DFT results

With hybrid DFT (HSE06), we obtain for tetragonal O6Pb2SnTi [P4/mmm] a calculated smallest direct gap of 3.393 eV.